Simulation summary

crystal	symmetry	case	functional	remark	result	experiment
SrPbHf2S6	Amm2	-	MACE-MPA-0 (machine-learned potential)	-	volume 23.8 Å³/atom	-
RuCoNi2Si8	Cmmm	external pressure of 4 GPa	DFT-PBE	-	density of states within about 0.4 eV of the Fermi level 0.271 states/eV per atom	-
ZrN	Fm-3m	on the lattice of TiN	DFT-PBEsol	-	elastic constant C44 137.5 GPa; Poisson's ratio (Hill average) 0.323; longitudinal speed of sound in a polycrystal 10.45 km/s; transverse speed of sound in a polycrystal 5.337 km/s; elastic Debye temperature 846.8 K	unstrained ZrN (B1, Fm-3m): Debye temperature = 515 K (calorimetric, computed per mole of metal atoms only, low-temperature specific heat)
Hf2Mo2CN3	R-3m	-	PET-MAD-S 1.6 (machine-learned potential)	-	bulk modulus 248 GPa	-
Fe2PtCo	I4/mmm	-	PET-OMat-S (machine-learned potential)	-	volume 11.7 Å³/atom	-
Ca2NH	P-3m1	-	DFT-PBE	-	calculated smallest direct gap 1.871 eV	-
MgCdZn4O6	Cm	-2.4% strain applied along the [010] axis	HSE06@PBE	-	calculated smallest direct gap 2.301 eV	-
HfSiO4	I41md	external pressure of 20 GPa	HSE06@PBE	-	calculated band gap 5.43 eV	HfSiO4 (amorphous) at ambient pressure: band gap = 6.0 eV
Al6Te7	P21/m	-	DFT (LDA)	-	density of states within about 0.4 eV of the Fermi level 0.182 states/eV per atom	-
ScInO3	R3c	+2% biaxial strain in the (0001) plane, other dimensions held	DFT-PBEsol	-	energy relative to the unstrained cell 12.54 meV/atom; mean in-plane stress, positive in tension 8.188 GPa	-
ordered As2Se1.5S1.5	-	two-dimensional crystal, uniaxially strained by -1% along a shortest lattice vector	DFT-HSE06	-	calculated band gap 2.83 eV	-
GeBi2STe3	-	sheet	DFT (LDA)	-	hole mass (harmonic mean over directions) 0.440 m_e	-
GaAl2N2P	P21	fixed GaAl2N2As cell	vdW-DF-cx	doubtful	hole mass (harmonic mean over directions) 0.458 m_e	-
MgAlLuO4	I4mm	-	DFT (LDA)	-	volume 10.4 Å³/atom	-
GeBi2S2Te2	R3m	-	DFT (LDA)	doubtful: the gap is so narrow that the bands may be crossed or inverted	calculated band gap 0.02 eV	-
NbSiCSn	P3m1	-	DFT-PBE	doubtful	mean Fermi velocity 2.873 10⁵ m/s	-
Pr2Mn9Co3P7	Pm	-	DFT-PBE	-	volume 13.0 Å³/atom	-
Na5CrF8	R-3m	-	DFT-r2SCAN	-	largest spin moment on one atom 2.880 μB	-
ordered W0.5Mo0.5S2	R3m	ε_biax = +1.5% in the (0001) plane	PBE+D3(BJ)	-	lattice constant a 3.202 Å; lattice constant c 35.80 Å; density 6.396 g/cm³; mean distance to the nearest neighbour 2.413 Å; shortest distance from S to its first shell of neighbours 2.410 Å; longest distance from S to its first shell of neighbours 2.417 Å	-
MnVBi2	P-3m1	-	DFT-PBE	-	net moment 1.35 μB/atom	-
ordered WS0.25Se1.75	Pm	applied [010]–[001] shear of +3.6%	GFN1-xTB (tight binding)	doubtful	mean electron mass 0.57 m_e	-
MoIr	P-3m1	fixed RuIr cell	SCAN	-	density of states within about 0.2 eV of the Fermi level 0.759 states/eV per atom; mean Fermi velocity 5.073 10⁵ m/s	-
TaNi3GeSi3	Pm	+0.75% biaxial strain in the (001) plane	DFT-PBEsol	-	lattice constant a 5.704 Å; lattice constant b 2.923 Å; lattice constant c 6.381 Å; density 8.024 g/cm³; mean distance to the nearest neighbour 2.360 Å; shortest distance from Ge to its first shell of neighbours 2.443 Å	-
anti-NiAs-type NbN	-	-	DFT-PBE	-	energy of formation -1.01 eV/atom	NbN (phase not stated): formation enthalpy = -1.28 eV/atom (298 K)